Computed values

the reaction Ru(EtCp)(dmpd)* → Ru(cyclo[C(CHCH3)CHCHCHCH])(dmpd)* + H* on Ru(0001) precovered with 7.5 NH per nm² (1.59 nm² cell, dmpd: 2,4-dimethylpentadienyl) was studied in r2SCAN+rVV10//rev-vdW-DF2 (remark: the same calculation in rev-vdW-DF2 missed its lab check on clean surfaces' barriers; any barrier to entering the layer is left out), where its TS energy vs. gas-phase reactant equals -0.32 eV.
Within optB88-vdW//rev-vdW-DF2, SiHF3_ads on molybdenum (111) (remark: the same calculation in rev-vdW-DF2 missed its lab check on binding energies; some starts fell apart, so it may be short-lived) is found to have a harmonic Gibbs free energy of adsorption at 10 Pa and 200 °C of 0.72 eV, a harmonic Gibbs free energy of adsorption at 10 Pa and 300 °C of 0.94 eV and a harmonic Gibbs free energy of adsorption at 10 Pa and 400 °C of 1.15 eV.
a free-standing (100) film of 8 cation layers cut from body-centred tetragonal (P42/mnm) ZnO (Miller indices referred to a 5.5 × 5.5 × 3.3 Å cell, clean surface) was studied in PBEsol on r2SCAN+rVV10 geometries (remark: not checked against measurements), where its γ_surf (mean of both faces) equals 0.67 J/m2, its total energy with respect to the bulk wurtzite structure (space group P63mc) equals 155.7 meV per cation, its energy of the crystal that it was cut from relative to the bulk wurtzite (P63mc) phase equals 61.9 meV per cation and its magnitude of the vacuum-level step across the film equals 0.01 eV.
An O atom (bonded to 1 Ga and 2 Zn; 2.53 Å from the defect) at an O vacancy holding one H (charge -1; as H on metal; the missing O was bonded to 2 In and 1 Zn; nearest metals In at 1.7 Å, In at 2.1 Å, Zn at 2.1 Å, In at 3.4 Å and In at 3.5 Å) in amorphous In-Ga-Zn oxide (In:Ga:Zn = 4:2:3) was studied in LAK on r2SCAN geometries (remark: such values missed their lab check; a learned potential made the glass; metals trap two of the electrons, and in HSE06 such forms are almost never as stable as charge +1), where its nuclear quadrupole coupling constant C_Q of ¹⁷O equals 4.02 MHz.